DFT results

| Formula | Space group | Method | Magnetic moment per atom [Bohr magnetons per atom] |
|---|---|---|---|
| cubic La<sub>7</sub>As<sub>2</sub>Se<sub>6</sub> | Fm-3m, cubic | r2SCAN meta-GGA | 0.00 |
| monoclinic Na<sub>2</sub>CdZnSb<sub>2</sub> | P2<sub>1</sub>/m, monoclinic | DFT (PBE) | 0.00 |